Computed values

## Ca6Pd2Ge in P-62m, (10-10) surface, 6.7 Å film
r²SCAN+SOC results
density of states within about 0.2 eV of the Fermi level: 0.869 states/eV per atom

## BaSnCuSe3, (001) surface slab, ≈9-Å-thick layer with the outermost Se substituted by S, indices in the ordered crystal's lattice basis
DFT-PBEsol results
density of states within about 0.2 eV of the Fermi level: 0.599 states/eV per atom